formula, space group, case, method, remark, net μ_spin per cell [μ_B], highest spin magnetic moment among all atomic sites [μ_B]
zircon-type yttrium orthovanadate, -, "point defect Cd_{Y}, Cd doping level: 16.7%", BLYP+U, "doubtful: the moment doesn't fit the electron count, so bands are partly filled on this k-mesh", 0.819, 0.066
cubic VNiSi, F4̄3m, "neutral point defect Ni_{Si}, 24-atom supercell", PBEsol, -, 2.678, 0.871